Simulation summary

formula; space group; theory; n(Zn 3d) per atom summed over filled states; centre of gravity of the occupied Zn 3d states with respect to the Fermi energy [eV]; n(Si 3p) per atom summed over filled states; centre of gravity of the occupied Si 3p states with respect to the Fermi energy [eV]
Mg17Zn11Si; Cm; r²SCAN; 10; -7.66; 4.2; -3.33